1. ZrVMn [Imma, orthorhombic]: rSCAN N(E) within ~0.2 eV of EF 0.696 states/eV per atom
2. FePt [Pm-3m, cubic]: AM05 (remark: not the ground state) N(E) within ~0.2 eV of EF 1.497 states/eV per atom, average electron speed at the Fermi level 3.006 10⁵ m/s, DOS spin polarization near EF -82.10 %, maximum spin magnetic moment on a single atom 2.991 Bohr magnetons [experiment: FePt (CuAuI type, P4/mmm): ordered moment = 2.8 μB (for Fe, 300 K, ordered, moment parallel to c, neutron diffraction)]
3. ordered Ta1.5Nb0.5CN [P3m1, trigonal]: DFT (PBE) N(E) within ~0.2 eV of EF 0.593 states/eV per atom
4. Mn2RhGa [P4/mmm, tetragonal]: DFT (PBEsol) N(E) within ~0.2 eV of EF 0.678 states/eV per atom, average electron speed at the Fermi level 3.126 10⁵ m/s, DOS spin polarization near EF -26.86 %, maximum spin magnetic moment on a single atom 3.275 Bohr magnetons
5. SrHfNi4Si4 [C2/m, monoclinic], -3% biaxial strain in the (010) plane: DFT (PBEsol) N(E) within ~0.2 eV of EF 0.584 states/eV per atom, average of the two in-plane principal stresses (tension taken as positive) -8.975 GPa
6. WN [P63mc, hexagonal]: DFT (r2SCAN) N(E) within ~0.2 eV of EF 0.659 states/eV per atom, average electron speed at the Fermi level 4.105 10⁵ m/s
7. Pt3IrAl4 [R3, rhombohedral]: DFT (LDA) N(E) within ~0.2 eV of EF 0.450 states/eV per atom
8. ZnLiAl [P4mm]: DFT (PBE) N(E) within ~0.2 eV of EF 0.366 states/eV per atom, average electron speed at the Fermi level 9.033 10⁵ m/s
9. Pt4AgZnIn2 [P4/mmm, tetragonal]: DFT (PBE) N(E) within ~0.2 eV of EF 0.239 states/eV per atom
10. HfFe2 [Fd-3m, cubic], no spin: DFT (PBE) N(E) within ~0.2 eV of EF 1.640 states/eV per atom
11. Ta4GeAlC2 [P-6m2, hexagonal], on the lattice of Zr4GeAlC2: rev-vdW-DF2 N(E) within ~0.2 eV of EF 0.460 states/eV per atom
12. CrB-type SrSi [Cmcm], +2.4% biaxial strain in the (100) plane, other dimensions held: DFT (PBE) N(E) within ~0.2 eV of EF 0.375 states/eV per atom, energy difference ΔE with respect to the unstrained lattice 9.413 meV per atom, average of the two in-plane principal stresses (tension taken as positive) 2.126 GPa
13. cubic perovskite LaCoO3, at 1.5 GPa: DFT (PBE) N(E) within ~0.2 eV of EF 0.767 states/eV per atom, DOS spin polarization near EF -77.15 %, maximum spin magnetic moment on a single atom 1.169 Bohr magnetons
14. In4GaN3As2 [R3m, rhombohedral]: DFT (PBE) N(E) within ~0.2 eV of EF 0.174 states/eV per atom
15. CuO2 [Cmcm]: r2SCAN+rVV10 N(E) within ~0.2 eV of EF 0.652 states/eV per atom
16. CuZr [R-3m, rhombohedral]: DFT (PBEsol) N(E) within ~0.2 eV of EF 1.062 states/eV per atom, average electron speed at the Fermi level 3.987 10⁵ m/s, relative energy vs. the Cm polymorph 328.0 meV per atom
17. Pb2SiC [P-6m2, hexagonal]: WC N(E) within ~0.2 eV of EF 0.676 states/eV per atom
18. Co2NiCu2 [Imm2], +1% biaxial strain in the (010) plane, other dimensions held: DFT (PBEsol) N(E) within ~0.2 eV of EF 1.101 states/eV per atom, DOS spin polarization near EF -69.25 %, maximum spin magnetic moment on a single atom 1.645 Bohr magnetons, average of the two in-plane principal stresses (tension taken as positive) 4.210 GPa
19. HfTaV2Si4 [Pmmm, orthorhombic]: revPBE N(E) within ~0.2 eV of EF 0.606 states/eV per atom
20. FeS [P63/mmc, hexagonal]: DFT (PBEsol) N(E) within ~0.2 eV of EF 1.024 states/eV per atom, average electron speed at the Fermi level 2.622 10⁵ m/s
21. HgMn2SSe2 [Imm2, orthorhombic]: DFT (PBE) (remark: doubtful) N(E) within ~0.2 eV of EF 0.066 states/eV per atom, DOS spin polarization near EF 1.17 %
22. Ca2CdZnS4 [P4/mmm]: PW91 (remark: doubtful) N(E) within ~0.2 eV of EF 0.052 states/eV per atom
23. CdHg5Sb4 [P-42m]: DFT (LDA) (remark: doubtful) N(E) within ~0.2 eV of EF 0.429 states/eV per atom
24. FeCo2Ni [P4/mmm, tetragonal], +2% uniaxial strain along [100], other dimensions held: RPBE N(E) within ~0.2 eV of EF 0.863 states/eV per atom, DOS spin polarization near EF -61.45 %, maximum spin magnetic moment on a single atom 2.569 Bohr magnetons
25. C15 NbCr2 [Fd-3m, cubic], -2% biaxial strain in the (111) plane: DFT (PBEsol) N(E) within ~0.2 eV of EF 1.039 states/eV per atom, energy difference ΔE with respect to the unstrained lattice 11.76 meV per atom, average of the two in-plane principal stresses (tension taken as positive) -7.223 GPa
26. Ti2Mo2CN [I-4m2, tetragonal]: RPBE N(E) within ~0.2 eV of EF 0.832 states/eV per atom
27. SrCaHfAlO6 [F-43m, cubic], -4.5% biaxial strain in the (001) plane: rVV10 N(E) within ~0.2 eV of EF 0.430 states/eV per atom, energy difference ΔE with respect to the unstrained lattice 59.05 meV per atom, average of the two in-plane principal stresses (tension taken as positive) -17.98 GPa
28. PdNb2Te6, 2D sheet, +1.5% biaxial strain in its plane: DFT (PBEsol) N(E) within ~0.2 eV of EF 0.306 states/eV per atom, energy difference ΔE with respect to the unstrained lattice 3.234 meV per atom, mean in-plane 2D stress (positive = tensile) 0.986 N/m
29. V3Se4 [C2/m], +1% biaxial strain in the (001) plane: DFT (PBEsol) N(E) within ~0.2 eV of EF 0.503 states/eV per atom, DOS spin polarization near EF 15.00 %, maximum spin magnetic moment on a single atom 1.657 Bohr magnetons, energy difference ΔE with respect to the unstrained lattice 1.594 meV per atom, average of the two in-plane principal stresses (tension taken as positive) 1.790 GPa
30. InCuO [Cmme, orthorhombic]: DFT (PBE) (remark: doubtful) N(E) within ~0.2 eV of EF 0.106 states/eV per atom
31. MoFe2B4 [Immm, orthorhombic], -0.5% uniaxial strain along [010]: DFT (r2SCAN) N(E) within ~0.2 eV of EF 0.401 states/eV per atom, DOS spin polarization near EF -44.33 %, maximum spin magnetic moment on a single atom 1.188 Bohr magnetons
32. Pt2Ir2SiGe3 [Pm], on the lattice of Pt2Ni2SiGe3: DFT (r2SCAN) N(E) within ~0.2 eV of EF 0.128 states/eV per atom